DFT results

According to rev-vdW-DF2//r2SCAN+rVV10, m-HfO2(001) with 7.6 bridging OH nm⁻², after F substitution of 1.9 OH nm⁻² (1.05 nm² slab cell) has a change in vacuum level on surface modification, aligned to the potential in the slab interior of 0.33 eV.